{"compound": "AlTa4GeC2", "space_group": "P-6m2", "system": "(10-10) slab, terminated by Al (out of Ta2Al) over 2 Ta (out of Ta2Ge) and 2 C", "method": "DFT-r2SCAN", "electron work function [eV]": 3.97}
{"compound": "GaNiBi2O6", "space_group": "R3", "system": "(0001) slab, terminated by Ni over 3 O, from the bulk band edges", "method": "DFT-r2SCAN", "IP [eV]": 5.01}
{"compound": "BeZn3Se4", "space_group": "P-43m", "system": "Zn antisite on the Se site, defect formation energy minimized over growth conditions", "method": "r²SCAN with HSE06 band edges", "defect formation energy at mid-gap [eV]": 2.94}
{"compound": "SrLu2O4", "space_group": "Pnma", "system": "interstitial Lu", "method": "r²SCAN with HSE06 band edges", "remark": "further charges may be stable", "no-phonon line energy for hole trapping by the defect in charge state +1 [eV]": 4.32, "lattice reorganization energy λ (h⁺ capture, initial q = +1) [eV]": 1.14, "peak photon energy emitted if hole capture by the +1 charge state is radiative [eV]": 3.19, "luminescence band width at 300 K for capture of a hole by the defect with charge +1 [eV]": 0.62}
{"compound": "BT2", "space_group": "Pnma", "system": "Pm atom occupying a Ba lattice site", "method": "r²SCAN with HSE06 band edges", "remark": "further charges may be stable", "luminescence band width at 300 K for capture of a hole by the defect with charge 0 [eV]": 0.62}
{"compound": "Mo2ZnO7", "space_group": "P21", "system": "Cl atom occupying an O lattice site, under growth conditions most conducive to the defect, on the 2a site at (0.25, 0.79, 0.41)", "method": "r²SCAN with HSE06 band edges", "formation energy in the +1 charge state with the Fermi level at the valence band maximum [eV]": -1.39, "formation energy in the 0 charge state with the Fermi level at the valence band maximum [eV]": 1.97, "formation energy in the -1 charge state with the Fermi level at the valence band maximum [eV]": 6.47}
{"compound": "Ga9Pt2Y3", "space_group": "Immm", "system": "(100) slab, terminated by Ga9Pt2Y3 over Ga9Pt2Y3", "method": "DFT-r2SCAN", "electron work function [eV]": 4.10}
{"compound": "Al4Sr", "space_group": "I4/mmm", "system": "neutral vacancy on the Sr sublattice, in the strontium-rich limit", "method": "DFT-r2SCAN", "defect formation enthalpy ΔH_f [eV]": 2.80}